bixbyite indium oxide (space group Ia-3, #206), In-site Cu (Cu_{In}), In site with S6 symmetry, charge state +2, free-carrier scattering neglected by PBEsol (partly with r2SCAN force constants) + T-matrix and Boltzmann transport (remark: the same calculation in r2SCAN missed its lab check on dopants that give free carriers; the defect's scattering is probably a little low; sensitive to a small gap between the defect's levels) => phonon thermal conductivity at 300 K and a defect density of 1 × 10¹⁷ cm⁻³ 12.8 W/(m K), lattice thermal conductivity at 300 K for a defect concentration of 1 × 10¹⁸ cm⁻³ 12.8 W/(m K), κ_lat(300 K) at a defect concentration of 1×10¹⁹ cm⁻³ 12.6 W/(m K), lattice thermal conductivity (LTC) with 1 × 10^20 defects/cm^3 at T = 300 K 11.5 W/(m K), κL at 300 K with 1 × 10²¹ defects/cm³ 7.46 W/(m K)
2H-aluminum nitride, N-site P (P_{N}), charge state +1, 1 unpaired electron, free-carrier scattering neglected, defect concentration 1×10²⁰ cm⁻³, directionally averaged by PBEsol (partly with r2SCAN force constants) + T-matrix and Boltzmann transport (remark: the same calculation in r2SCAN missed its lab check on dopants that give free carriers; the defect's scattering is probably a little low; leaves out scattering by the defect's spin or reorientation; sensitive to a small gap between the defect's levels) => κph at 300 K for a 20 nm phonon-boundary scattering length 24.6 W/(m K), κph at 300 K for a 100 nm phonon-boundary scattering length 44.5 W/(m K), κph at 300 K for a 1000 nm phonon-boundary scattering length 63.4 W/(m K)
m-hafnium oxide, O-site F (F_{O}), threefold-coordinated O site, -1 charge state, free-carrier scattering neglected, defect concentration 1×10²⁰ cm⁻³, directionally averaged by r2SCAN + T-matrix and Boltzmann transport (remark: this method missed its lab check on dopants that give free carriers; the defect's scattering is probably a little low; the change in the bonds probably reaches beyond the atoms calculated; the host's anharmonic force constants fit less well than usual; sensitive to a small gap between the defect's levels) => κph at 300 K for a 20 nm phonon-boundary scattering length 4.76 W/(m K), κph at 300 K for a 100 nm phonon-boundary scattering length 7.18 W/(m K), κph at 300 K for a 1000 nm phonon-boundary scattering length 9.94 W/(m K)
zinc-blende GaSb (space group F-43m), Si on Sb's site, charge -1, no free-carrier scattering, 1e20 defects/cm³ by r2SCAN + T-matrix and Boltzmann transport (remark: this method missed its lab check on dopants that give free carriers) => lattice thermal conductivity κL at 300 K in the mass-only approximation for defect scattering 27.9 W/(m K)
β-Ga2O3 (space group C2/m), C on Ga's site, tetrahedral Ga site, charge +1, C relaxed off the site, no free-carrier scattering, 1e20 defects/cm³, axes b < c < a by PBEsol (partly with r2SCAN force constants) + T-matrix and Boltzmann transport (remark: the same calculation in r2SCAN missed its lab check on dopants that give free carriers; the defect's scattering is probably a little low) => lattice thermal conductivity κ_lat in the [100] direction at 300 K 10.6 W/(m K), lattice thermal conductivity along the b axis at 300 K 17.0 W/(m K), lattice thermal conductivity κL along c* at 300 K 13.9 W/(m K)
zinc-blende aluminum arsenide, As-site F (F_{As}), +2 charge state, F displaced from the lattice site on relaxation, without phonon–carrier scattering by r2SCAN + T-matrix and Boltzmann transport (remark: this method missed its lab check on dopants that give free carriers; the defect's scattering is probably a little low) => phonon thermal conductivity at 300 K and a defect density of 1 × 10¹⁷ cm⁻³ 99.9 W/(m K), lattice thermal conductivity at 300 K for a defect concentration of 1 × 10¹⁸ cm⁻³ 94.6 W/(m K), κ_lat(300 K) at a defect concentration of 1×10¹⁹ cm⁻³ 66.3 W/(m K), lattice thermal conductivity (LTC) with 1 × 10^20 defects/cm^3 at T = 300 K 26.1 W/(m K), κL at 300 K with 1 × 10²¹ defects/cm³ 8.66 W/(m K)
zinc-blende silicon carbide, C-site Fe (Fe_{C}), 1 × 10²⁰ defects per cm³ in the +2 charge state, 2 unpaired spins each, iron displaced to an interstitial-like position next to its vacated site, excluding scattering by free carriers by PBEsol (partly with r2SCAN force constants) + T-matrix and Boltzmann transport (remark: the same calculation in r2SCAN missed its lab check on dopants that give free carriers; leaves out scattering by the defect's spin or reorientation; may not be converged in the phonon mesh; from a small supercell, whose images affect the defect strongly; rough, as it relaxed to another structure than r2SCAN's; that move may be an artifact of one k-point; rough, as its distortion may be an artifact of one k-point; sensitive to a small gap between the defect's levels) => lattice thermal conductivity κL at 300 K in the mass-only approximation for defect scattering 258 W/(m K)
diamond (carbon), Ir on a lattice site (Ir_{C}), charge state +1, free-carrier scattering neglected, defect concentration 1 × 10²⁰ cm⁻³ by r2SCAN + T-matrix and Boltzmann transport (remark: this method missed its lab check on dopants that give free carriers) => lattice thermal conductivity κL at 300 K in the mass-only approximation for defect scattering 492 W/(m K), κ_lat at 300 K with the defect modeled as a pure force-constant perturbation 1040 W/(m K)
silicon-I, Co on a lattice site (Co_{Si}), uncharged, spin magnetic moment 1 μB by r2SCAN + T-matrix and Boltzmann transport (remark: this method missed its lab check; leaves out scattering by the defect's spin or reorientation; rough, as it's largely extrapolated to long waves; rough, as its electronic state depends on the k-points) => κL at 300 K with 1 × 10²¹ defects/cm³ 10.7 W/(m K)
rock-salt magnesium oxide, interstitial C atom (C_{i}), charge q = 0, 2S = 2, n_def = 1×10²⁰ cm⁻³ by PBEsol (partly with r2SCAN force constants) + T-matrix and Boltzmann transport (remark: the same calculation in r2SCAN missed its lab check; leaves out scattering by the defect's spin or reorientation) => κph at 300 K for a 20 nm phonon-boundary scattering length 15.5 W/(m K), κph at 300 K for a 100 nm phonon-boundary scattering length 23.4 W/(m K), κph at 300 K for a 1000 nm phonon-boundary scattering length 31.0 W/(m K)
zinc-blende AlP (space group F-43m), Cu on Al's site, charge -2, no free-carrier scattering, 1e20 defects/cm³ by r2SCAN + T-matrix and Boltzmann transport (remark: this method missed its lab check on dopants that give free carriers) => lattice thermal conductivity κL at 300 K in the mass-only approximation for defect scattering 68.7 W/(m K)
wurtzite beryllium oxide (space group P63mc, #186), interstitial Li atom (Li_{i}), direction-averaged, q = +1, n_def = 1e20 cm⁻³, carrier-phonon scattering not included by r2SCAN + T-matrix and Boltzmann transport (remark: this method missed its lab check on dopants that give free carriers; the defect's scattering is probably a little low) => κph at 300 K for a 20 nm phonon-boundary scattering length 46.6 W/(m K), κph at 300 K for a 100 nm phonon-boundary scattering length 109 W/(m K), κph at 300 K for a 1000 nm phonon-boundary scattering length 187 W/(m K)